Computed values

LaIrAl [#189] by optPBE-vdW (remark: doubtful: it includes the strain energy of another functional's geometry) → ΔHf -0.9 eV/atom
Nb3Al2 [#127], under an applied pressure of 10 GPa by MS-PBEl → calculated E_gap 0.0 eV
gamma-glycine (C2H5NO2) [P31], at 2 GPa by rVV10 (remark: doubtful) → reciprocal of the direction-averaged inverse hole effective mass 5.245 m0
LaCuSb [#194] by PBEsol → volume 24 Å³ per atom
La2Li3AlGe4 [#115] by SCAN (remark: doubtful: it includes the strain energy of another functional's geometry) → ΔHf -0.7 eV/atom
Sr2V3O8 [#12] by MACE-MPA-0 (machine-learned potential) (remark: without LO-TO splitting) → top zone-centre optical mode 665 cm-1
CaMgTi4O8 [#38] by MACE-MPA-0 (machine-learned potential) → ΔHf -3.0 eV/atom
CuBi2PbO6 [R3] by MACE-MPA-0 (machine-learned potential) (remark: without LO-TO splitting) → top zone-centre optical mode 477 cm-1
ReFe2Al [#216] by SCAN (remark: doubtful) → magnetic moment per atom 1.0 μ_B/atom
Li2OsRuF12 [C2] by SevenNet-0 (machine-learned potential) → volume 13 Å³ per atom
AgCl3 [#166] by r²SCAN → density 3.395 g/cm³, mean NN distance 2.410 Å, unit-cell parameter a 4.034 Å, c-axis lattice parameter 22.30 Å, average Cl-site bond length (first coordination sphere) 2.556 Å
ordered AlP0.2As0.6Sb0.2 [#44] by PET-OMAD-S (machine-learned potential) → ΔHf -0.4 eV/atom
Ge2Si3C2 [#160], under an applied pressure of 1.5 GPa by r²SCAN → volume 15 Å³ per atom
ordered BiSbSe0.5Te2.5 [#8] by HSE06@PBE → calculated E_gap 0.6 eV
Nb2GeAs3 [P-4m2] by r2SCAN+rVV10 → volume 17 Å³ per atom
CrB-type YSi [Cmcm], +1.5% shear strain between [001] and [010] by AM05 → calculated E_gap 0.0 eV; vs expt.: unstrained YSi (Cmcm): band gap = 0 eV (metallic, no gap)